Calculations on the reaction O-Sb(NMe2)2* + H2O → O-Sb(NMe2)(OH)* + HNMe2 (co-reactant's ligand exchange; following O-H* + Sb(NMe2)3 → O-Sb(NMe2)2* + HNMe2; the grafted Sb is bonded to one O of the surface) on hydroxylated α-cristobalite SiO₂(101) with 4.9 single silanols per nm² (cell cross-section 1.63 nm² parallel to the surface) with RPBE//r²SCAN+rVV10 (remark: not checked against measurements) yield an adsorption energy before reaction (negative if bound) of -0.27 eV.